Calculated properties

At the r²SCAN level, He at an interstitial site in strontium magnesium germanide SrMg5Ge2 (Immm) shows a He–host binding energy for a single guest atom of -1.14 eV, a relaxation volume of one He interstitial of 8.5 Å^3 and a Δμ_tot of the cell upon incorporation of a single He atom of 0.00 Bohr magnetons.
At the r²SCAN level, the (-112) surface of Bi8In4CrNb3O28 (P1) (remark: perhaps lowered by a distortion) shows a surface energy of 0.8 J m-2.
At the r²SCAN level, the Ca-Pd-In compound CaPd2In7 (I4/mmm) shows a ρ of 7.57 g/cm³, an energy relative to competing phases of 15 meV atom⁻¹, an E_coh of 3.18 eV atom⁻¹ and a D(EF) of 0.31 per eV per atom.
According to r²SCAN, the strontium gallium phosphide SrGaP (Pnma) has an average volume per atom of 24 Å^3/atom.
At the r²SCAN level, the Ta-Fe compound Ta6Fe7 (R3m) shows a ΔEf of -0.1 eV atom⁻¹.
According to r2SCAN+rVV10, ZrPd3In2 (P-3m1) has a ρ of 10.10 g/cm³, an energy relative to competing phases of 17 meV atom⁻¹, an E_coh of 4.77 eV atom⁻¹ and a D(EF) of 0.51 per eV per atom.
At the HSE06 level, Mg2Cd2Te3S (C2) shows a theoretical energy gap of 2.3 eV.
At the r²SCAN level, the Fe-Ga-Al compound FeGa4Al (I4/mcm) shows a ρ of 6.34 g/cm³, an energy relative to competing phases of 49 meV atom⁻¹, an E_coh of 3.32 eV atom⁻¹ and a D(EF) of 0.33 per eV per atom.
According to r²SCAN, the (11-21) face of manganese nitride Mn3N (P6322) has a H adsorption energy (r2SCAN) of -0.741 eV, an energy of adsorption of CO (r²SCAN meta-GGA) of -1.65 eV and a r2SCAN adsorption energy of H relative to that of CO of 0.91 eV.
According to r²SCAN, the molybdenum iron carbide Mo3Fe3C (Fd-3m) has a magnetic moment of 1.1 μB/atom.
At the r²SCAN level, a dilute H solute in ordered Hf1.5Zr0.5C (R-3m) shows a solution energy of H on the C site of 0.07 eV, a C-site substitutional solution enthalpy of H at solute saturation of 1.23 eV and a misfit volume of substitutional hydrogen on the carbon sublattice of -2.8 Å^3.
According to r²SCAN, V2BC (Cmcm) has a rigidity modulus of 194 GPa and a Young's modulus (Y) of 474 GPa.
At the r²SCAN level, MgAl2S4 (R-3m) shows a magnetic moment of 0.0 μB/atom.
According to HSE06, as a correction to r2SCAN, the (0001) face of calcium tantalum oxide Ca4Ta2O9 (P-3c1) has an EA (HSE06) of -1.72 eV and a HSE06 ionization potential of the most stable surface of 4.59 eV.
According to r²SCAN, CdZn4Se4S (Imm2) has an average volume per atom of 23 Å^3/atom.
At the r2SCAN+rVV10, against HSE06's band edges level, Al at an interstitial site in Ag2In2Se3S (C2) shows a depth of the deepest CTL from the closest band edge of 0.32 eV.